According to r2SCAN+rVV10, CoNa5O2Se in P4/mmm has a density of 2.79 g/cm3, a formation energy ΔE_cp relative to the most competing phases of 0 meV atom⁻¹ and a cohesive energy of 3.39 eV atom⁻¹. According to r²SCAN, half-Heusler AuLiSb has a density of 8.34 g/cm3, a formation energy ΔE_cp relative to the most competing phases of 158 meV atom⁻¹, a cohesive energy of 2.84 eV atom⁻¹ and a DOS at E_F of 0.40 per eV per atom. At the r²SCAN level, Zr2InTe4 in C2/m shows a density of 5.63 g/cm3, a formation energy ΔE_cp relative to the most competing phases of 34 meV atom⁻¹, a cohesive energy of 4.15 eV atom⁻¹ and a DOS at E_F of 0.39 per eV per atom. According to r2SCAN+U, GeV3O9 in P4/ncc has a density of 3.37 g/cm3 and a formation energy ΔE_cp relative to the most competing phases of 35 meV atom⁻¹. According to r²SCAN, RuScGe in P-62m has a density of 7.51 g/cm3, a formation energy ΔE_cp relative to the most competing phases of -119 meV atom⁻¹, a cohesive energy of 5.58 eV atom⁻¹ and a DOS at E_F of 0.28 per eV per atom. According to PBEsol, Cu4NiHo in P-6m2 has a density of 9.58 g/cm3, a formation energy ΔE_cp relative to the most competing phases of -7 meV atom⁻¹ and a DOS at E_F of 0.49 per eV per atom. According to r²SCAN, Al2FeVHf2 in Amm2 has a density of 8.77 g/cm3, a formation energy ΔE_cp relative to the most competing phases of 54 meV atom⁻¹, a cohesive energy of 5.22 eV atom⁻¹ and a DOS at E_F of 0.69 per eV per atom. According to r²SCAN, Mg3ZnO4 in Pmn21 has a density of 3.56 g/cm3, a formation energy ΔE_cp relative to the most competing phases of 82 meV atom⁻¹ and a cohesive energy of 4.80 eV atom⁻¹.